An O atom (bonded to 2 In and 2 Zn at 2.04 to 2.21 Å) in amorphous InGaZnO4 of low density (5.53 g/cm³) (defect-free, quenched sample 2) was studied in r²SCAN with semicore states (remark: such values missed their lab check; a learned potential made the glass), where its ¹⁷O quadrupolar coupling constant C_Q equals 0.91 MHz.